C10H10BaO8S2 in C2/c by r2SCAN and r2SCAN+rVV10 -> highest infrared-active longitudinal optical mode frequency 3638 cm⁻¹
BaSrO2 in R-3m by r2SCAN -> Ba RMS displacement per axis at 0 K 0.038 Å, Sr RMS displacement per axis at 0 K 0.040 Å, O RMS displacement per axis at 0 K 0.066 Å
Ca2SiS4 in Pnma, at 600 K by r2SCAN -> lattice component of thermal conductivity (κl) 2.0 W m-1 K-1, κ_lat without phonon-isotope scattering 2.0 W m-1 K-1, lattice contribution to the thermal conductivity with 100 nm grains 1.7 W m-1 K-1, phonon thermal diffusivity 1.3 mm²/s, volumetric heat capacity at constant volume 1.62 MJ/(m³ K), heat-capacity-weighted anharmonic phonon linewidth as a percentage of frequency 3.2
Zr3Ni4Bi2Sb2 in I-42m, at 600 K by r2SCAN -> Λ_median of heat-carrying phonons 39 nm, median vg of heat-carrying phonons 2.4 km s⁻¹, median τ of heat-carrying phonons 15 ps
LiCaVF6 in P312 by r2SCAN+U -> upper limit of the phonon spectrum 624 cm⁻¹, ωLO,max at Γ 624 cm⁻¹, average phonon frequency 287 cm⁻¹, first-moment Debye temperature 551 K, largest frequency gap in the phonon band structure 20 cm⁻¹, zero-point energy correction 53.4 meV atom⁻¹
Ag6TaVS8 in P-4m2, at 300 kelvin by r2SCAN+rVV10 -> a-axis lattice thermal conductivity 1.2 W m-1 K-1, b-axis lattice thermal conductivity 1.2 W m-1 K-1, lattice part of the thermal conductivity along c 1.3 W m-1 K-1
Cu2HgSnTe3S in Cm by r2SCAN+rVV10 -> square root of the a-axis mean-square displacement of Cu at 298 K 0.144 Å, rms vibrational amplitude of Cu in the b direction at 298 K 0.138 Å, root-mean-square displacement of copper along the c axis at 298 K 0.147 Å, square root of the a-axis mean-square displacement of Hg at 298 K 0.173 Å, rms vibrational amplitude of Hg in the b direction at 298 K 0.152 Å, root-mean-square displacement of mercury along the c axis at 298 K 0.153 Å
BiTeI (bismuth tellurium iodide) in P3m1, electron carriers by HSE06 + SOC -> largest ratio of power factor to scattering time at 600 K with a thermopower of at least 100 μV/K in magnitude 7.9 ×10¹⁰ W/(m K² s)
BaMg5Sb4 in P-3m1 by r2SCAN+rVV10 -> Ba RMS displacement per axis at 0 K 0.040 Å, Mg RMS displacement per axis at 0 K 0.065 Å, Sb RMS displacement per axis at 0 K 0.041 Å
Ti5P3 in Pnma by PBEsol -> intrinsic resistivity at 300 K 190 micro-ohm cm
OsGe2 (osmium digermanide) in C2/m, electron carriers by r2SCAN + SOC (remark: The undoped crystal's own electrons and holes change the coefficient by 10 μV/K or more up to 10²⁰ per cm³ at 300 K, up to 10²⁰ at 600 K and up to 10²¹ at 900 K, and the second set's often at heavier doping and lower temperature too. Those values, of which some even have their sign reversed, hang on the overlap, and on giving electrons and holes the same relaxation time. HSE06 gives these bands a gap of 0.22 eV) -> 600 K Seebeck coefficient when doped to 1e+18 carriers per cubic centimeter 45 μV K⁻¹, 600 K Seebeck coefficient when doped to 1e+19 carriers per cubic centimeter 42 μV K⁻¹, 600 K Seebeck coefficient when doped to 1e+20 carriers per cubic centimeter 12 μV K⁻¹, 600 K Seebeck coefficient when doped to 1e+21 carriers per cubic centimeter -87 μV K⁻¹
Ca4As2S in I-42d by r2SCAN -> highest infrared-active longitudinal optical mode frequency 279 cm⁻¹
PdS2O7 (palladium(II) disulfate) in P21/c by r2SCAN -> average frequency weighted by the Pd partial VDOS 147 cm⁻¹, average frequency weighted by the S partial VDOS 662 cm⁻¹, average frequency weighted by the O partial VDOS 513 cm⁻¹
In6WO12 in R-3, electron carriers by r2SCAN + SOC -> 300 K Seebeck coefficient when doped to 1e+18 carriers per cubic centimeter -327 μV K⁻¹, 300 K Seebeck coefficient when doped to 1e+19 carriers per cubic centimeter -147 μV K⁻¹, 300 K Seebeck coefficient when doped to 1e+20 carriers per cubic centimeter -39 μV K⁻¹
SrMgSF2 in P4mm by r2SCAN -> electron polaron coupling constant α 2.17, e⁻ polaron binding energy 108 meV, polaronic electron mass 0.67 mₑ, valence-band Fröhlich constant 4.38, polaron binding energy Ep (holes) 230 meV, average LO phonon energy 48 meV
HgSnS in P3m1 by r2SCAN+rVV10 and r2SCAN -> highest transverse thin-film piezoelectric coefficient e31,f 0.66 C m⁻², maximum energy harvesting figure of merit 3.6 GPa